Formula; Symmetry; Case; Functional; Remark; Result
InGaZnO4; #10; vacant In site (VIn), Ga and Zn ordered in rows, charge -2, spin 1/2, on the In site with 6 O at a mean 2.19 Å, about Cs symmetry, nucleus: Ga with 5 O at 1.87 to 2.17 Å, 4.8 Å from the atom with the most spin, mean of 2 alike; r²SCAN on HSE06 geometries; -; "⁶⁹Ga quadrupole coupling constant 8.13 MHz; site spin magnetisation (Voronoi-cell integration) 0.000 electrons"
supported Rh_2 cluster on bare θ-TaN(0001), Ta-terminated; -; lowest in energy among the flat-lying isomers; DFT (PBEsol); -; "d_min(Rh-Rh) in the cluster 2.96 angstrom; minimum distance to surface Ta atoms 2.47 angstrom; Q_Bader of the cluster -1.56 e; net spin magnetisation of the cluster by Hirshfeld partitioning 0.0 Bohr magnetons; E_adh (vs. isolated cluster at its as-adsorbed geometry, positive if bound) 13.00 eV"
amorphous In2O3; -; "O atom (bonded to 3 In; 3.52 Å from the defect) at an O vacancy (charge 0; the missing O was bonded to 4 In; nearest metals In at 1.6 Å, In at 1.8 Å, In at 2.4 Å, In at 2.5 Å and In at 3.7 Å)"; r2SCAN meta-GGA; "not checked against measurements; a learned potential made the glass; with the core hole its sign may differ"; "initial-state O 1s binding energy relative to the average for oxygen in the defect-free film -0.28 eV; initial-state O 1s core-level binding energy shift relative to the same atom in the defect-free structure 0.01 eV"
α-quartz SiO2; -; Ir in an interstitial position (Ir_{i}), total spin moment of 2 μB in the +1 charge state and 1 μB in the 0 charge state, with a metastable structure in the +1 charge state; DD-r²SCAN; such values missed their lab check; "classical (Franck-Condon) emission energy for radiative electron capture at charge +1 2.50 eV; vertical photoionisation energy for electron release from charge state 0 6.57 eV; Eem for hole capture at q = 0 (vertical, if radiative) 4.01 eV; vertical optical transition energy for hole ionization at q = +1 8.08 eV"